Calculated properties

formula  space group  theory  result  experiment
Er-Ag-In compound ErAgIn  P-62m  MACE-MPA-0 (machine-learned potential)  single-crystal elastic constant C44 39.03 GPa; Poisson's ratio (Voigt–Reuss–Hill average) 0.273; isotropic aggregate V_P 3.489 km s⁻¹; transverse elastic wave velocity in the polycrystal 1.951 km s⁻¹; Debye temperature Θ_D from the average sound velocity 225.1 K  -
beryllia (BeO)  Fm-3m  DFT (r2SCAN)  single-crystal elastic constant C44 324.4 GPa; Poisson's ratio (Voigt–Reuss–Hill average) 0.252  BeO (P63mc): Poisson's ratio = 0.26 (ceramic, 99.5% BeO)